Simulation summary

r2SCAN gives ScAgBaS₃ in #11 a mh* along b of 0.40 m₀, a hole effective mass at 20° from [101] of 1.7 m₀ and a hole effective mass at 12° from [101̄] of 3.6 m₀.

r2SCAN predicts that LaAlSe2 in Pm has a mh* along b of 0.15 m₀, an effective hole mass along a direction tilted 6° from the normal to the b–c plane of 0.38 m₀ and a hole effective mass mh* at 6° from [001] of 1.6 m₀.

r²SCAN+rVV10 predicts that TeSe₂ in #166 has a m* of holes parallel to the (001) plane of 0.65 m₀ and a hole effective mass along c of 0.52 m₀.

r²SCAN+rVV10 gives ordered TlYTe₁.₅Se₀.₅ in #156 a m* of holes parallel to the (001) plane of 0.34 m₀ and a hole effective mass along c of 0.18 m₀.